According to DFT (r2SCAN), an O atom (bonded to 3 In; 2.78 Å from the defect) at an O vacancy holding one H (charge +1; as H on metal; the missing O was bonded to 3 In; nearest metals In at 2.1 Å, In at 2.2 Å, In at 2.3 Å, In at 3.5 Å and In at 3.8 Å) in amorphous multicomponent oxide with In, Ga and Zn cations in a mole ratio of 10:1:1 (remark: such values missed their lab check; a learned potential made the glass) has a ¹⁷O quadrupolar coupling constant C_Q of 5.25 MHz and an EFG tensor asymmetry of 0.22. According to PBE0-D3(BJ), the gas-phase reaction Pt(CO)3(PMe3) → Pt(CO)3 + PMe3 (remark: not checked against measurements) has an enthalpy of bond dissociation at 298 K of 120.0 kJ mol⁻¹ and a reaction entropy ΔS_r (298 K, 1 bar) of 165 J/(mol K). According to RPBE//rev-vdW-DF2, the reaction CH3NC(CH3)NCH* → CH3NC(CH3)NC* + H* on Cu(111) has an E_a from the adsorbed reactant of 0.80 eV. According to DFT (r2SCAN), an O atom (bonded to 2 In and 2 Zn; 3.19 Å from the defect) at interstitial H (charge +1; as a hydroxyl; nearest metals In at 2.3 Å, Zn at 2.5 Å, In at 2.6 Å, In at 2.6 Å and In at 2.9 Å) in amorphous In-Zn mixed oxide with a molar In-to-Zn ratio of 1:1 (remark: such values missed their lab check; a learned potential made the glass) has a ¹⁷O quadrupolar coupling constant C_Q of 1.11 MHz and an EFG tensor asymmetry of 0.86. According to transition-state theory on r2SCAN+rVV10, the reaction RuCpEt(CO)2 → Ru(C5H5)Et(CO)* + CO (RuCpEt(CO)2 = dicarbonyl(cyclopentadienyl)(ethyl)ruthenium) at a full inhibitor layer of bis(dimethylamino)dimethylsilane (bound by SiMe2(NMe2)2 + H* → SiC4H12N* + C2H7N; 0.7 per nm²) on methylated a-SiO2 representing SiOCH, with surface densities of 2.8 nm⁻² for Si-CH3 and 1.4 nm⁻² for OH (surface cell area 1.45 nm², p = 10 Pa) (remark: not checked against measurements; from a constrained structure, not a true saddle; one patch of a glass that a learned potential made; the slab may have a lower form; with estimated vibrations) has a log10(net TOF / s⁻¹) at 150 °C, without competing reactions of -29.3, a log10(net TOF / s⁻¹) at 250 °C, without competing reactions of -24.0 and a log10(net TOF / s⁻¹) at 350 °C, without competing reactions of -20.4. At the r2SCAN+rVV10//rev-vdW-DF2 level, the dissociation of adsorbed AlH(CH3)2 into adsorbed AlH(CH3) and CH3 on Al-terminated RuAl(100) with 22.3 preadsorbed Ru atoms per nm² (1.07 nm² of surface per periodic cell) (remark: the same calculation in rev-vdW-DF2 missed its lab check on clean surfaces' barriers; the barrier may be far too high, as the path may not begin at the reactant's lowest pose; the program warned about an electronic state; the layer is metastable; further bonds break past the saddle) shows a transition-state energy referenced to the vapor-phase reactant of -4.13 eV and a TS energy shift, covered minus clean surface, gas-referenced of -2.71 eV. According to HSE06 on r2SCAN geometries, an O atom (bonded to 1 In, 1 Ga and 1 Zn; 2.82 Å from the defect) at an O vacancy (charge 0; the missing O was bonded to 2 In and 1 Zn; nearest metals In at 1.8 Å, In at 1.8 Å, Zn at 2.9 Å, Zn at 3.4 Å and Ga at 3.6 Å) in glassy InGaZnO4 (remark: such values missed their lab check; a learned potential made the glass) has a ¹⁷O quadrupolar coupling constant C_Q of 4.15 MHz. At the ωB97M-V with measured sublimation enthalpies and rev-vdW-DF2's formation energy of the solid level, the reaction 5 Al(C2H5)3(g) + TiI4(g) → TiAl(s) + 4 Al(C2H5)2I(g) + 7 C2H2(g) + 21/2 H2(g) (remark: this method missed its lab check) shows a ΔH_rxn(298 K) of 17.11 eV. At the ωB97X-D3(BJ) level, gaseous SnMe3(OSiMe3) (name: trimethyl(trimethylsiloxo)tin) shows an E_ZPE of 6.115 eV. At the r2SCAN+rVV10 level, single V atom on free-standing ML 1H-MoS2 with a pair of nearest-neighbour vacant S columns (in its most strongly bound position) shows a vertical distance from the sheet midplane of 1.67 Å, a q_Bader(V) of 1.04 e, a Hirshfeld magnetic moment of V of 0.09 Bohr magnetons, a total magnetic moment of 1 Bohr magnetons, a minimum V–S separation of 2.29 Å and a minimum V–Mo separation of 2.31 Å. At the r2SCAN+rVV10 level, the reaction Si-H* + Ru(EtCp)(dmpd) → Si-Ru(EtCp)* + Hdmpd (Ru(EtCp)(dmpd) = (2,4-dimethylpentadienyl)(ethylcyclopentadienyl)ruthenium) on Si(100)-(2×1), with one H on each dimer atom (1.18 nm² cell) (remark: this method missed its lab check on barriers; crowded by its periodic images) shows a reaction barrier from the adsorbed state of 1.64 eV and a transition-state energy referenced to the reactants at infinite separation of 1.02 eV. According to r2SCAN+rVV10, the 180° ferroelectric domain wall parallel to (010) in the polar orthorhombic (Pca2_1) phase of ZrO2 (with the tetragonal pattern reversed and the polar layers shifted by half a cell, at -3% biaxial strain across the polar axis) (remark: not checked against measurements) has a ΔP across the domain wall with O confined to its cation tetrahedron of 128.5 μC/cm² and a dilatation normal to the domain wall of 6 pm.